{"compound": "one Sb atom on free-standing monolayer 1H-MoS2 with a vacancy of one Mo and all its six S neighbours", "system": "where it lands, in a periodic sheet of 74 atoms", "method": "r2SCAN+rVV10", "E_HOMO vs. vacuum level on the side with the atom [eV]": -5.66, "lowest unoccupied eigenvalue aligned to the electrostatic vacuum potential on the atom's side [eV]": -5.48}
{"compound": "one Ga atom on free-standing monolayer h-BN with a four-atom hole (one N and its three neighbours)", "system": "where it lands, in a periodic sheet of 68 atoms", "method": "r2SCAN+rVV10", "E_HOMO vs. vacuum level on the side with the atom [eV]": -6.05, "lowest unoccupied eigenvalue aligned to the electrostatic vacuum potential on the atom's side [eV]": -4.90}
{"compound": "Sb adatom on a free-standing 1T-PtS2 monolayer with a nearest-neighbour S divacancy across the layer, one vacancy in the top and one in the bottom face", "system": "adatom binding site, substrate supercell of 46 atoms", "method": "HSE06+rVV10 on r2SCAN+rVV10 geometries", "E_HOMO vs. vacuum level on the side with the atom [eV]": -6.30, "lowest unoccupied eigenvalue aligned to the electrostatic vacuum potential on the atom's side [eV]": -5.67}
{"compound": "Au adatom on a free-standing 1T-HfS2 monolayer with a nearest-neighbour S divacancy across the layer, one vacancy in the top and one in the bottom face", "system": "adatom binding site, substrate supercell of 46 atoms", "method": "HSE06+rVV10 on r2SCAN+rVV10 geometries", "E_HOMO vs. vacuum level on the side with the atom [eV]": -5.00, "lowest unoccupied eigenvalue aligned to the electrostatic vacuum potential on the atom's side [eV]": -4.70}
{"compound": "free-standing pristine monolayer h-BN, at 6% biaxial tension", "method": "r2SCAN+rVV10", "energy of the highest occupied state referenced to the vacuum level [eV]": -6.24, "bottom empty electronic level, measured from the vacuum level [eV]": -1.36}
{"compound": "one Bi atom on free-standing monolayer GaSe with one Se vacancy in the upper face", "system": "where it lands from above, in a periodic sheet of 63 atoms", "method": "r2SCAN+rVV10", "E_HOMO vs. vacuum level on the side with the atom [eV]": -5.71, "lowest unoccupied eigenvalue aligned to the electrostatic vacuum potential on the atom's side [eV]": -5.20}
{"compound": "one Sn atom on free-standing monolayer 1H-MoS2 with a 21.8° tilt boundary of pentagons and heptagons, with Mo-Mo bonds", "system": "where it lands, in a periodic sheet of 120 atoms", "method": "r2SCAN+rVV10", "remark": "the cell has a second, opposite boundary", "E_HOMO vs. vacuum level on the side with the atom [eV]": -5.31, "lowest unoccupied eigenvalue aligned to the electrostatic vacuum potential on the atom's side [eV]": -5.09}
{"compound": "Li adatom on a free-standing 1T-PtS2 monolayer with a nearest-neighbour S divacancy across the layer, one vacancy in the top and one in the bottom face", "system": "adatom binding site, substrate supercell of 46 atoms", "method": "r2SCAN+rVV10", "E_HOMO vs. vacuum level on the side with the atom [eV]": -5.19, "lowest unoccupied eigenvalue aligned to the electrostatic vacuum potential on the atom's side [eV]": -4.62}
{"compound": "one K atom on free-standing pristine monolayer 1H-WS2", "system": "where it lands, in a periodic sheet of 81 atoms", "method": "HSE06+rVV10 on r2SCAN+rVV10 geometries", "remark": "the spin state depends on the k-mesh", "E_HOMO vs. vacuum level on the side with the atom [eV]": -2.98, "lowest unoccupied eigenvalue aligned to the electrostatic vacuum potential on the atom's side [eV]": -2.75}
{"compound": "lone tantalum atom on a free-standing one-layer 1H-MoS2 membrane with one missing S atom in the top face", "system": "relaxed adsorption geometry, approach from above, periodic sheet of 80 atoms", "method": "HSE06+rVV10 on r2SCAN+rVV10 geometries", "E_HOMO vs. vacuum level on the side with the atom [eV]": -5.01, "lowest unoccupied eigenvalue aligned to the electrostatic vacuum potential on the atom's side [eV]": -4.02}
{"compound": "one Ti adatom on free-standing monolayer 1H-MoS2 with a 21.8° pentagon-heptagon tilt boundary containing Mo-Mo bonds", "system": "adatom binding site, substrate supercell of 120 atoms", "method": "HSE06+rVV10 on r2SCAN+rVV10 geometries", "remark": "the cell has a second, opposite boundary", "E_HOMO vs. vacuum level on the side with the atom [eV]": -5.67, "lowest unoccupied eigenvalue aligned to the electrostatic vacuum potential on the atom's side [eV]": -4.92}
{"compound": "one K adatom on free-standing monolayer 1H-MoS2 with a 21.8° pentagon-heptagon tilt boundary containing S-S bonds", "system": "adatom binding site, substrate supercell of 120 atoms", "method": "r2SCAN+rVV10", "remark": "the cell has a second, opposite boundary; the spin state depends on the k-mesh", "E_HOMO vs. vacuum level on the side with the atom [eV]": -4.87, "lowest unoccupied eigenvalue aligned to the electrostatic vacuum potential on the atom's side [eV]": -4.81}